First-principles data

H-terminated AlN(0001) apart from the reaction site, reaction GaH(g) + NH2* → NH(GaH2)* (insertion in a surface bond) at a surface Al atom, three-quarters of the surface atoms H-terminated, an adjacent Al among them, A = 1.00 nm² per cell
functional: r2SCAN+rVV10
remark: not checked against measurements; a lower path may exist; the surface rearranged as it relaxed
activation barrier (from the adsorbed state): 2.90 eV
transition-state energy (relative to the separated reactants): 0.08 eV
reverse barrier: 2.37 eV

hexagonal La₂O₃, point defect Zn_La, charge -1, atom: O with 1 Zn at 2.14 Å and 4 La at 2.32 to 3.22 Å, 2.1 Å from the defect
functional: r2SCAN ΔSCF
remark: such values missed their lab check
core-level O 1s binding-energy shift (relative to the same site in the perfect crystal): 0.01 eV
core-level O 1s binding-energy shift (relative to the mean over O's sites in the perfect crystal): 0.15 eV
initial-state part of the O 1s shift (relative to the same site in the perfect crystal): -0.06 eV
final-state (screening) part of the O 1s shift (relative to the same site in the perfect crystal): 0.07 eV

gas-phase reaction Hf(CH3)2Cp2 → Hf(cyclo[CCHCHCHCH])(CH3)Cp + CH4
functional: rev-vdW-DF2//PBE0-D3(BJ)
remark: not checked against measurements
reaction enthalpy at 298 K: 206.6 kJ/mol

the gas-phase dissociative ionization e⁻ + PtMe3 → PtMe2⁺ + CH3 + 2 e⁻
functional: CCSD(T)//ωB97X-D3(BJ)
remark: not checked against measurements
thermochemical threshold energy at 0 K: 9.66 eV